Simulation summary

crystal & symmetry & system & lab value & theory & result \\
\hline
rhombohedral Al4C3 & R-3m & at 16 GPa & Al4C3 (R-3m) at ambient pressure: band gap = 2.0 eV (approximate value) & DFT-PBE & calculated VBM–CBM gap 1.44 eV \\
AlNi & P-6m2 & keeping the TiAl lattice & - & DFT-PBEsol & total magnetic moment per atom 0.00 μ_B/atom \\